Simulation summary

When Ge4Pd4Tm3 in Immm, no. 71 is calculated with r2SCAN, the formation energy is -1.0 eV/atom.

When the η2-AlCu(31-3) surface in C2/m, no. 12 is calculated with r2SCAN, the adsorption energy of whole NH3 in r2SCAN is -1.07 eV.

When the MnP2Pd7(101) surface in I4/mmm, no. 139 is calculated with r2SCAN, the surface energy is 1.4 J/m2.

When the (123) facet of wulfenite (MoO4Pb) in I41/a, no. 88 is calculated with r2SCAN, the surface energy is 0.3 J/m2.

When MgAgAs-type AuScSn is calculated with r2SCAN, the density is 8.87 g/cm³, the energy above competing phases is -167 meV/atom and the cohesive energy is 4.42 eV/atom.

When HOZr4 in I41md, no. 109 is calculated with r2SCAN, the volume is 16 Å³/atom.

When the Mg2Ni3Si Laves phase(11-20) surface (spin-unpolarized) is calculated with r2SCAN, the surface energy is 2.0 J/m2.

When As2Sn2Te5 in P-3m1, no. 164 is calculated with r2SCAN+rVV10, the formation energy is -0.1 eV/atom.

When the As4Mo5(001) surface in I4/m, no. 87 is calculated with the study of adsorption in HSE06+D4 (starting from r2SCAN's structures), the adsorption energy of H by HSE06+D4 is -1.00 eV.

We ran HSE06+D3 on BeGeAs2 in I-42d and found that its computed least direct gap is 1.60 eV, its computed band gap with spin-orbit coupling is 1.10 eV, its density is 5.08 g/cm³ and its energy above competing phases is -64 meV/atom.

When perovskite DyFeO3 is calculated with r2SCAN+U, the shear modulus is 92 GPa and the Young's modulus is 239 GPa.

We ran RPBE on the In8NiY2(113) surface in P4/mmm, no. 123 and found that its adsorption energy of whole N2 in RPBE is -0.31 eV.

When the STaTe(001) surface in P2/m, no. 10 is calculated with vdW-DF3-opt2, the surface energy is 0.2 J/m2.

When Pd5SiZr in P4/mmm, no. 123 is calculated with r2SCAN, the volume is 16 Å³/atom.

When Mg11Zn24SnO36 in Fmm2 is calculated with r2SCANh, the formation energy is -2.0 eV/atom.

When the (001) surface of ZrNi2Si2 in I4/mmm is calculated with r2SCAN (remark: on the Zr side of (001), with the saddle 0.12 eV below the gas), the barrier to splitting gaseous NH3 in r2SCAN is 0.00 eV.

When ordered InSe0.5S0.5 in P3m1, no. 156 is calculated with r2SCAN+rVV10, the formation energy is -0.5 eV/atom.

We ran PBEsol on Sc5S6 in C2/m and found that its density is 3.44 g/cm³, its energy above competing phases is -30 meV/atom and its states at Fermi level is 0.41 per eV per atom.

When AgC6N5H4 in P-1, no. 2 is calculated with HSE06, the computed least direct gap is 4.07 eV and the computed band gap with spin-orbit coupling is 3.99 eV.

When FeGe4LaNi8 in I4/mcm, no. 140 is calculated with r2SCAN, the shear modulus is 48 GPa and the Young's modulus is 131 GPa.

We ran r2SCAN+rVV10 on a neutral Te-site vacancy in Bi4Sm5Te in I4/m, no. 87 (remark: 4f moments left out) and found that its change of the net moment by a vacancy is 0.00 μB.

When the Be15HgTe32Zn16(111) surface in I-4m2, no. 119 is calculated with r2SCAN, the surface energy is 0.3 J/m2.

When BiCaO6SrTb in P21, no. 4 is calculated with r2SCAN+rVV10 (remark: 4f moments left out), the magnetic moment is 0.0 μB/atom.

When Ga at infinite dilution in Ir3Si2 in P-3m1, no. 164 is calculated with PBEsol, the heat of solution of Ga is -0.41 eV, the heat of solution of Ga at saturation is 0.38 eV and the change of volume by one atom of Ga is 2.4 Å³.